First-principles data

According to DFT-r2SCAN, Br₁₂K₄Mn₃ [I4/m, #87] has a ρ_calc of 3.70 g/cm³, an E_compound − E_competing phases of 11 meV atom⁻¹ and a cohesive energy of 2.97 eV/atom.
At the DFT-PBE level, Li2AlBS4 [Pc] shows a ρ_calc of 2.11 g/cm³ and a cohesive energy of 4.17 eV/atom.